| crystal | symmetry | functional | remark | formation energy [eV atom⁻¹] | observed |
|---|---|---|---|---|---|
| Bi$_{2}$O$_{3}$ (bismuth(III) oxide) | P-3m1 | r2SCAN | - | -1.22 | Bi2O3 (P21/c): formation enthalpy = -1.19 eV/atom |
| Ti$_{2}$Nb$_{3}$N$_{5}$ | R-3m | MACE-MPA-0 (machine-learned potential) | - | -1.30 | - |
| BiSe$_{2}$ (bismuth diselenide) | Pa-3 | SCAN | doubtful: it includes the strain energy of another functional's geometry | 0.01 | - |
| Fe7PtPd6 | P4/mmm | MACE-MPA-0 (machine-learned potential) | - | -0.08 | - |